First-principles data

Y₂FePdC (yttrium iron palladium carbide) [P4/mmm]; r²SCAN; volume 18.1 Å³ per atom
VFeRuGa [F-43m]; r²SCAN; states at the Fermi level 0.085 per eV per atom
Ag2CdO4 [I41/amd]; r²SCAN; electron mass (in the ab plane) 1.0 m_e; electron mass (along c) 5.8 m_e
K2SeO4 [Fddd]; r²SCAN; field gradient Vzz (O) 17.0 ×10²¹ V/m²; field gradient's asymmetry (O) 0.04; quadrupole coupling size (O) 10.5 MHz; highest NQR line (O) 3.15 MHz
C21H17NO [P21]; r²SCAN+rVV10; volume 8.9 Å³ per atom
AgGeCl₃ [R3c]; r²SCAN+rVV10; hole mass (in the ab plane) 1.5 m_e; hole mass (along c) 1.2 m_e
Mg₂TiAu₃ intermetallic [P4/mmm]; r²SCAN; resistivity times mean free path along worst axis 22.6 ×10⁻¹⁶ Ω m²
Mn2Pt2O7 [Fd-3m]; r²SCAN+U; colour CIELAB (L*) 48; colour CIELAB (a*) 6; colour CIELAB (b*) -3; colour CIELAB (C*) 7
NbKOCl₄ [C2]; r²SCAN+rVV10; quadrupole coupling size (Nb) 89.6 MHz; highest NQR line (Nb) 14.9 MHz; field gradient Vzz (O) -1.69 ×10²¹ V/m²; field gradient's asymmetry (O) 0.39; quadrupole coupling size (O) 1.04 MHz; highest NQR line (O) 0.305 MHz
MoSeS [P-6m2]; r²SCAN+rVV10; shear modulus 37.3 GPa; Young's modulus 91.0 GPa; Poisson ratio 0.22; density 5.93 g/cm³; hydrostatic bulk modulus 39.6 GPa; universal anisotropy index 4.7
CoPd₄Zn₅ intermetallic [P4/mmm]; r²SCAN; field gradient Vzz (Co) 2.75 ×10²¹ V/m²; field gradient's asymmetry (Co) 0.00; quadrupole coupling size (Co) 27.9 MHz; highest NQR line (Co) 5.99 MHz
Ru₃AlGe₂ (ruthenium aluminum germanide) [P4/mmm]; r²SCAN; electrons per atom (filled shells, Ru 4d) 7.6; band centre from the Fermi level (filled shells, Ru 4d) -2.47 eV; electrons per atom (filled shells, Al 3p) 2.0; band centre from the Fermi level (filled shells, Al 3p) -4.06 eV; electrons per atom (filled shells, Ge 4s) 1.2; band centre from the Fermi level (filled shells, Ge 4s) -9.80 eV
Y₃Cu₉Al₂ intermetallic [Immm]; r²SCAN (remark: metallic, and in good metals electrons carry most of the heat); bulk over shear modulus 2.73; longitudinal sound speed 4.88 km/s; transverse sound speed 2.42 km/s; mean sound speed 2.72 km/s; Debye temperature 321 K; minimum lattice thermal conductivity 0.85 W/(m K)
CsCaScF6 [Imma]; r²SCAN; quadrupole coupling size (Ca) 2.73 MHz; highest NQR line (Ca) 0.562 MHz; field gradient Vzz (Sc) 2.31 ×10²¹ V/m²; field gradient's asymmetry (Sc) 0.19; quadrupole coupling size (Sc) 12.3 MHz; highest NQR line (Sc) 2.62 MHz
Fe5Pt [Cmmm]; r²SCAN; permittivity at 633 nm (ε1) -3.5; permittivity at 633 nm (ε2) 18
Sr₅Ge₂ (strontium germanide) [C2/c]; r²SCAN; field gradient Vzz (Ge) 3.09 ×10²¹ V/m²; field gradient's asymmetry (Ge) 0.58; quadrupole coupling size (Ge) 14.6 MHz; highest NQR line (Ge) 2.37 MHz
ordered SrTe₀.₇₅S₀.₂₅ [P2/c]; r²SCAN+rVV10; gap slope with pressure -64.8 meV/GPa; theoretical gap slope with log volume 2.58 eV; theoretical least direct gap slope with log volume 2.58 eV; hydrostatic bulk modulus 39.8 GPa
La2YIn9 [P4/mmm]; r²SCAN; reflectance (450 nm) 69 %; reflectance (550 nm) 74 %; reflectance (633 nm) 73 %; reflectance (650 nm) 73 %
Zn₂SiO₅ [Imm2]; r²SCAN; elastic constant (C11) 140 GPa; elastic constant (C12) 99.8 GPa; elastic constant (C13) 64.4 GPa; elastic constant (C22) 198 GPa; elastic constant (C23) 64.3 GPa; elastic constant (C33) 132 GPa
Sr₂AgAs₂O₈ [C2/m]; r²SCAN; elastic constant (C46) 9.3 GPa
SrNiNpS3 [Cmcm]; r²SCAN; hole mass (along a) 1.2 m_e; hole mass (along b) 5.5 m_e; hole mass (along c) 6.4 m_e
FeB-type hafnium monoboride; r²SCAN; colour CIELAB (L*) 71; colour CIELAB (a*) 0.00; colour CIELAB (b*) 1; colour CIELAB (C*) 1
Sr₂MgRh₄Bi₃ intermetallic [P4̄m2]; r²SCAN; interband ε2 (0.5 eV) 56; interband ε2 (0.75 eV) 35; interband ε2 (1 eV) 30; interband ε2 (1.25 eV) 21; interband ε2 (1.5 eV) 17; interband ε2 (2 eV) 16
titanium monotelluride (TiTe) [P6₃/mmc]; r²SCAN; plasma frequency 1.58 eV; rms Fermi velocity 2.28 ×10⁵ m/s; resistivity times mean free path 49.3 ×10⁻¹⁶ Ω m²; lowest plasma frequency 1.55 eV; highest plasma frequency 1.63 eV; resistivity times mean free path along best axis 45.3 ×10⁻¹⁶ Ω m²
Ca₂InBi₆ intermetallic [C2/m]; r²SCAN+rVV10; colour CIELAB (L*) 84; colour CIELAB (a*) 0.00; colour CIELAB (b*) 2; colour CIELAB (C*) 2
SnF₃ (tin fluoride) [P4₂/mcm], 119Sn Mössbauer spectrum; r²SCAN; mean isomer shift against CaSnO3 or SnO2 2.20 mm/s
NiPt intermetallic [Cmm2]; r²SCAN; states at the Fermi level 0.95 per eV per atom
CuMnSe₂ (copper manganese selenide) [P4̄m2]; r²SCAN; field gradient Vzz (Cu) -0.40 ×10²¹ V/m²; field gradient's asymmetry (Cu) 0.00; quadrupole coupling size (Cu) 2.13 MHz; highest NQR line (Cu) 1.07 MHz; field gradient Vzz (Mn) -0.09 ×10²¹ V/m²; field gradient's asymmetry (Mn) 0.00
HfRhPdAl [F-43m]; r²SCAN; nearest neighbours (Hf–Pd) 2.74 Å; nearest neighbours (Hf–Rh) 2.74 Å; nearest neighbours (Rh–Al) 2.74 Å
RbUV₂O₈ (rubidium uranium vanadium oxide) [P3̄m1]; r²SCAN+U; energy above hull 14 meV/atom; density 4.04 g/cm³
SrAg₄Br₈ (strontium silver bromide) [R3̄m]; r²SCAN+rVV10; net moment 0.15 μB per atom
In2Ga6Sn [P-3m1]; r²SCAN; states at the Fermi level per eV per atom of its element (In 5s) 0.12; states at the Fermi level per eV per atom of its element (In 5p) 0.19; states at the Fermi level per eV per atom of its element (Ga 4s) 0.080; states at the Fermi level per eV per atom of its element (Ga 4p) 0.27; states at the Fermi level per eV per atom of its element (Sn 5s) 0.050; states at the Fermi level per eV per atom of its element (Sn 5p) 0.28